{"formula": "Bi₆IrO₁₂", "sg": "R3̄, #148", "xc": "DFT (r2SCAN)", "gain of the lowest order found, collinear or not, over the try's own [meV per magnetic atom]": 0.0, "gain of a non-collinear order with the crystal held [meV per magnetic atom]": 0.0, "gain of a non-collinear order over the lowest collinear one [meV per magnetic atom]": 0.0, "gain of a non-coplanar order over the lowest flat or collinear one [meV per magnetic atom]": 0.0, "lead of the lowest order, collinear or not, over parallel spins [meV per magnetic atom]": 83, "magnetisation with spins free to turn [T]": 0.00}
{"formula": "Ti₂VO₅", "sg": "C2/c, #15", "xc": "r2SCAN+U", "gain of the lowest order found, collinear or not, over the try's own [meV per magnetic atom]": 0.0, "gain of a non-collinear order with the crystal held [meV per magnetic atom]": 0.0, "gain of a non-collinear order over the lowest collinear one [meV per magnetic atom]": 0.0, "gain of a non-coplanar order over the lowest flat or collinear one [meV per magnetic atom]": 0.0, "lead of the lowest order, collinear or not, over parallel spins [meV per magnetic atom]": 4, "magnetisation with spins free to turn [T]": 0.00}
{"formula": "h-YFeO₃", "sg": "P6₃cm, #185", "xc": "DFT (r2SCAN)", "gain of the lowest order found, collinear or not, over the try's own [meV per magnetic atom]": 2.9, "gain of a non-collinear order with the crystal held [meV per magnetic atom]": 14.7, "angle between the nearest spins that lie on no one line [°]": 120, "gain of a non-collinear order over the lowest collinear one [meV per magnetic atom]": 2.9, "gain of a non-coplanar order over the lowest flat or collinear one [meV per magnetic atom]": 0.0, "lead of the lowest order, collinear or not, over parallel spins [meV per magnetic atom]": 207}
{"formula": "BaW2O6", "sg": "C2/m", "xc": "r2SCAN+U", "gain of the lowest order found, collinear or not, over the try's own [meV per magnetic atom]": 0.0, "gain of a non-collinear order with the crystal held [meV per magnetic atom]": 0.0, "gain of a non-collinear order over the lowest collinear one [meV per magnetic atom]": 0.0, "gain of a non-coplanar order over the lowest flat or collinear one [meV per magnetic atom]": 0.0, "lead of the lowest order, collinear or not, over parallel spins [meV per magnetic atom]": 0.0, "magnetisation with spins free to turn [T]": 0.17}
{"formula": "Y2CuO4", "sg": "Cmce", "xc": "r2SCAN+U", "gain of the lowest order found, collinear or not, over the try's own [meV per magnetic atom]": 0.0, "gain of a non-collinear order with the crystal held [meV per magnetic atom]": 0.0, "gain of a non-collinear order over the lowest collinear one [meV per magnetic atom]": 0.0, "gain of a non-coplanar order over the lowest flat or collinear one [meV per magnetic atom]": 0.0, "lead of the lowest order, collinear or not, over parallel spins [meV per magnetic atom]": 157, "magnetisation with spins free to turn [T]": 0.00}
{"formula": "MgMnTc₂O₆", "sg": "R3, #146", "xc": "r2SCAN+U", "gain of the lowest order found, collinear or not, over the try's own [meV per magnetic atom]": 3.6, "gain of a non-collinear order with the crystal held [meV per magnetic atom]": 3.0, "gain of a non-collinear order over the lowest collinear one [meV per magnetic atom]": 3.6, "gain of a non-coplanar order over the lowest flat or collinear one [meV per magnetic atom]": 0.0, "lead of the lowest order, collinear or not, over parallel spins [meV per magnetic atom]": 136}
{"formula": "WO₂", "sg": "Pmna, #53", "xc": "r2SCAN+U", "gain of the lowest order found, collinear or not, over the try's own [meV per magnetic atom]": 0.0, "gain of a non-collinear order with the crystal held [meV per magnetic atom]": 0.0, "gain of a non-collinear order over the lowest collinear one [meV per magnetic atom]": 0.0, "gain of a non-coplanar order over the lowest flat or collinear one [meV per magnetic atom]": 0.0, "lead of the lowest order, collinear or not, over parallel spins [meV per magnetic atom]": 18, "magnetisation with spins free to turn [T]": 0.00}
{"formula": "Nb2V4O9", "sg": "Cc", "xc": "DFT (r2SCAN)", "gain of the lowest order found, collinear or not, over the try's own [meV per magnetic atom]": 12.0, "gain of a non-collinear order with the crystal held [meV per magnetic atom]": 6.1, "angle between the nearest spins that lie on no one line [°]": 167, "gain of a non-collinear order over the lowest collinear one [meV per magnetic atom]": 12.0, "gain of a non-coplanar order over the lowest flat or collinear one [meV per magnetic atom]": 0.0, "lead of the lowest order, collinear or not, over parallel spins [meV per magnetic atom]": 246}